First-principles data

HSE06 on r2SCAN geometries predicts that a Zn atom (neighbours O at 1.91, 1.91, 1.97 and 2.39 Å; nearest metal Ga at 2.84 Å; 2.69 Å from the defect) at an O vacancy (charge +2; the missing O was bonded to 1 In, 1 Ga and 1 Zn; nearest metals In at 2.2 Å, Ga at 2.4 Å, Zn at 2.7 Å, Zn at 2.8 Å and In at 3.2 Å) in InGaZnO4 with an amorphous structure (remark: such values missed their lab check; a learned potential made the glass) has a quadrupole coupling C_Q of ⁶⁷Zn of 40.7 MHz and a field-gradient asymmetry η of 0.56.